Computed values

Compound	Symmetry	System	Functional	Result
CTa	R3̄m	-	SCAN	electronic density of states near the Fermi level (within about 0.2 eV) 0.349 states/eV per atom; average Fermi velocity 2.983 10⁵ m/s
2H-CSi	-	hexagonal wurtzite as starting point	GGA-PBE	relative energy vs. the R3m polymorph 3.44 meV/atom